DFT results

crystal, system, functional, remark, IE (higher-E_vac face) [eV], ionization potential (IP) at the face with the lower vacuum level [eV], electron affinity referenced to the higher of the slab's two vacuum levels [eV], χ (surface with lower E_vac) [eV], theoretical VBM–CBM gap (counting any surface states) [eV]
M-phase (P21/c) Hf₀.₅Zr₀.₅O₂ (011) film with 8 layers of metal ions and vacuum on both sides, "Hf planes alternating with Zr planes, each surface with 1 excess O bound as peroxo species per 38 Å² cell", one-shot HSE06 on r²SCAN+rVV10 orbitals and geometries, not checked against measurements; the k-mesh can miss a band edge, 7.94, 7.80, 2.78, 2.63, 5.17